First-principles data

bare W(110) slab, reaction [C6H5N]H* + Ta(NtBu)(NMe2)3 → [C6H5N]Ta(NtBu)(NMe2)2* + HNMe2 (Ta(NtBu)(NMe2)3 = (tert-butylimido)tris(dimethylamido)tantalum) at a full inhibitor layer of aniline (bound by aniline → C6H6N* + ½ H2; 2.7 per nm²), less one molecule per cell,, cell footprint 1.48 nm², gas pressure set to 10 Pa | transition-state theory on rev-vdW-DF2//r2SCAN+rVV10 (remark: not checked against measurements; from a constrained structure, not a true saddle; its electronic state is in doubt; with estimated vibrations) | base-10 logarithm of the per-site net rate in s⁻¹ at 150 °C, assuming no competing reactions: -2.6 | base-10 logarithm of the per-site net rate in s⁻¹ at 250 °C, assuming no competing reactions: -3.4 | base-10 logarithm of the per-site net rate in s⁻¹ at 350 °C, assuming no competing reactions: -4.0
amorphous HfO2 with 6.7 OH per nm², reaction [C7H5O2]* + HfCl4 → Cl* + [C7H5O2]HfCl3* at a full inhibitor layer of benzoic acid (bound by PhCOOH + OH* → C7H5O2* + H2O; 5.0 per nm²), 1.19 nm² cell, gas at 10 Pa | transition-state theory on HSE06-D3(BJ)//r2SCAN+rVV10 (remark: not checked against measurements; from a constrained structure, not a true saddle; one patch of a glass that a learned potential made; the final products' energy is unknown; with estimated vibrations) | base-10 logarithm of the per-site net rate in s⁻¹ at 150 °C, assuming no competing reactions: -38.0 | base-10 logarithm of the per-site net rate in s⁻¹ at 250 °C, assuming no competing reactions: -31.0 | base-10 logarithm of the per-site net rate in s⁻¹ at 350 °C, assuming no competing reactions: -26.2